crystal  symmetry  case  theory  remark  result  expt.
MgCd3Zn4O8  Cm  -  DFT (PBEsol)  -  unit cell dimension a 11.85 Å; b-axis length 6.705 Å; lattice constant c 5.329 Å; density ρ 5.893 g/cm^3; mean distance to the closest neighbouring atom 2.002 Å; conventional-cell β 90.46 degrees  -
SnSiGe2O8  C2/m  C2/m order with 33% unlike pairs  rigid-ion Morse (force field)  -  v_t (polycrystal) 4.870 km/s; Debye temperature derived from elastic moduli 755.9 K  -
ZnGeSe2  P4mm  -  r2SCAN+rVV10  -  ΔH_f -0.08 eV/atom  -
LiMg14BiO16  P4/mmm  +2% biaxial strain in the (001) plane  DFT (PBEsol)  -  V/N 10.2 Å³/atom  -
VPt2Si3  Pmc2_1  -2.4% biaxial strain in the (001) plane  PET-OMAD-S (machine-learned potential)  -  strain energy E_s 19.24 meV atom⁻¹; mean in-plane normal stress in the tension-positive convention -9.415 GPa  -
CuCo6  Cmcm  -  DFT-LDA  -  electronic density of states near the Fermi level (within about 0.4 eV) 1.137 states/eV per atom; spin polarization near the Fermi level -61.58 %; maximum local spin moment 1.579 Bohr magnetons  -
GeTiO4  P312  +0.5% biaxial strain in the (0001) plane  r2SCAN meta-GGA  doubtful  orientationally averaged effective hole mass (harmonic average) 2.526 m₀  -
InAlN2  P3m1  -  MACE-MPA-0 (machine-learned potential)  -  polycrystalline shear modulus in the Voigt-Reuss-Hill approximation 64.30 GPa; Young's modulus (Voigt–Reuss–Hill average) 168.2 GPa; elastic constant C11 232.5 GPa; elastic constant C12 101.8 GPa; elastic constant C13 88.38 GPa; elastic constant C33 296.8 GPa  -
scotlandite (lead(II) sulfite)  -  +2.25% biaxial strain in the (010) plane, other dimensions held  LAK  -  calculated energy band gap 3.87 eV  -
wurtzite AlN  P63mc  on the lattice of WN  r2SCAN meta-GGA  -  elastic constant C11 401.1 GPa; elastic constant C12 151.4 GPa; elastic constant C13 -178.2 GPa; elastic constant C33 -353.7 GPa; elastic constant C44 23.52 GPa  unstrained AlN (P63mc): C13 = 99 GPa; unstrained AlN (wurtzite, P63mc): C11 = 411 GPa (single crystal, Brillouin scattering), C12 = 149 GPa (298 K), C33 = 390 GPa (300 K), C44 = 124 GPa
Al4P3N  P-43m  -  PBE+D3  -  lowest zone-centre optic mode frequency (negative when imaginary) 152.5 cm^-1  -
NaBr2F  P4/mmm  at 1.5 GPa  PBEsol0  -  calculated lowest direct bandgap 2.387 eV  -